First-principles data

- tetragonal MgCd2ZnSe4 (space group P-42m): PET-MAD-S 1.6 (machine-learned potential) volume per atom 26.5 Å³ per atom
- trigonal Fe3Co4Pd3 (space group P3m1): PBEsol volume per atom 12.2 Å³ per atom